DFT results

crystal; symmetry; case; theory; remark; Voronoi spin population of the atom [electrons]
4H-SiC; #186; vanadium-for-silicon substitution neighboring the fluorine interstitial, 4H polytype, charge -1, spin 1/2, on the hexagonal site of Si, about Cs symmetry, nucleus: Si with 1 F at 1.88 Å and 4 C at 1.91 to 1.94 Å, 3.08 Å from the atom with the most spin, mean of 2 alike; r2SCAN on HSE06 geometries; -; 0.011
Si; -; bismuth–selenium complex (Bi_Si–Se_Si), charge 0, spin 1/2, about C3v symmetry, nucleus: Si with 4 Si at 2.36 Å, 4.45 Å from the atom with the most spin, mean of 3 alike; r2SCAN on HSE06 geometries; probably depends on the cell's size; 0.001
baddeleyite-type HfO2; -; lutetium–tungsten complex (Lu_Hf–W_Hf), charge 0, spin 1/2, about C1 symmetry, nucleus: Lu with 7 O at 2.14 to 2.33 Å, part of the defect, 3.3 Å from the atom with the most spin; DD-PBE0 on HSE06 geometries; -; 0.001
HfZrO4; Pc; Si on Hf's site next to interstitial O, polar orthorhombic phase, Hf and Zr in alternate (001) planes, charge -1, spin 1/2, about C1 symmetry, nucleus: Si with 6 O at 1.74 to 2.01 Å, part of the defect, 1.75 Å from the atom with the most spin; r2SCAN on HSE06 geometries; this charge is never the stable one; -0.003
alpha-Al2O3; R-3c; Os on Al's site, charge +1, spin 1, about C1 symmetry, nucleus: Os with 6 O at 1.94 to 2.02 Å, part of the defect and with the most spin; PBEsol on HSE06 geometries; not fully relaxed; 1.367
monoclinic ZrO2; #14; niobium–scandium complex (Nb_Zr–Sc_Zr), charge -1, spin 1/2, about C1 symmetry, nucleus: Zr with 7 O at 2.06 to 2.27 Å, 3.32 Å from the atom with the most spin; PBEsol on HSE06 geometries; -; 0.001
wurtzite AlN; P63mc; Mn on Al's site, charge -1, spin 5/2, about C3v symmetry, nucleus: Mn with 4 N at 2.06 to 2.08 Å, part of the defect and with the most spin; DD-PBE0 on HSE06 geometries; -; 4.519
MgO; -; osmium-for-magnesium substitution, charge +2, spin 1, about D4h symmetry, nucleus: Os with 6 O at 1.98 to 2.05 Å, part of the defect and with the most spin; r2SCAN on HSE06 geometries; -; 1.422
GaN; -; tungsten interstitial, charge +1, spin 1/2, about Cs symmetry, nucleus: Ga with 4 N at 1.89 to 1.98 Å and 1 W at 2.71 Å, 2.71 Å from the atom with the most spin; PBEsol on HSE06 geometries; -; 0.022
hexagonal La2O3; P-3m1; Zn on La's site, charge 0, spin 1/2, about Cs symmetry, nucleus: La with 7 O at 2.31 to 2.70 Å, 2.7 Å from the atom with the most spin; PBEsol on HSE06 geometries; a lower, rearranged state exists; 0.009
rutile TiO2; P42/mnm; Fe on Ti's site, charge -1, spin 5/2, about D2h symmetry, nucleus: Ti with 6 O at 1.92 to 2.00 Å, 2.96 Å from the atom with the most spin, mean of 2 alike; DD-PBE0 on HSE06 geometries; -; 0.003
diamond (C); -; palladium at a substitutional site, charge -1, spin 3/2, about Td symmetry, nucleus: C with 3 C at 1.49 Å and 1 Pd at 1.87 Å, 1.87 Å from the atom with the most spin, mean of 4 alike; r2SCAN on HSE06 geometries; -; 0.332
alpha-quartz SiO2; P3221; C on O's site next to interstitial Li, charge 0, spin 1/2, about C1 symmetry, nucleus: Si with 3 O at 1.61 to 1.62 Å and 1 C at 1.83 Å, 1.83 Å from the atom with the most spin; DD-PBE0 on HSE06 geometries; -; 0.014
beta-Si3N4; #176; silicon–titanium complex (Si_N–Ti_Si), charge +3, spin 1, on the N site with 3 Si at a mean 1.74 Å, about Cs symmetry, nucleus: Si with 4 N at 1.70 to 1.79 Å, 3.13 Å from the atom with the most spin, mean of 2 alike; DD-PBE0 on HSE06 geometries; -; 0.004